Simulation summary

* MoReS₃Te (space group Pm, No. 6), P at the S position (site 1 of 3), dopant: P, 16.7%: r2SCAN+D3(BJ) density of states N(E) averaged over approximately EF ± 0.4 eV 0.423 states/eV per atom